When the (010) alpha-Nb₂C surface (space group Pnma) (7.7-Å-thick slab) is calculated with r2SCAN+SOC, the electron work function is 3.3 eV. We ran PBEsol on the (110) surface of ZrRhZnIn (space group F-43m) (9.1 Å film) and found that its electron work function is 4.2 eV. We ran PBEsol on the (100) surface of LaYBi (space group P4/nmm) (6.9 Å film) and found that its electron work function is 3.2 eV. We ran optB86b-vdW on the (101) Ag4 Sc1 Y1 surface (space group P4/mmm) (10.0-Å-thick slab) and found that its electron work function is 4.4 eV. When the (001) Ga1 O1 surface (space group P4₁2₁2) (13.5-Å-thick slab) is calculated with HSE06, the electron work function is 5.3 eV. When the (112̄0) Al1 C2 Mn4 Sn1 surface (space group P6̄m2) (7.3-Å-thick slab) is calculated with HISS (remark: not the ground state; doubtful), the electron work function is 4.1 eV. We ran HSE12s on the (100) surface of LaTiGe (space group P4/nmm) (6.2 Å film) (remark: doubtful) and found that its electron work function is 3.3 eV. When the (110) Au2 Pd8 Te1 surface (space group C2/m) (3.9-Å-thick slab) is calculated with PBEsol, the electron work function is 5.0 eV.